First-principles data

Compound & Space group & Method & Calculated band-gap energy [eV] & experimental value \\
\hline
1T-molybdenum ditelluride & P-3m1, #164 & DFT (LDA) & 0.00 & MoTe2 (phase not stated): band gap 1.0 eV (layer-type structure) \\
Mg3BiI3 & Pm & DFT-HSE06 & 1.64 & - \\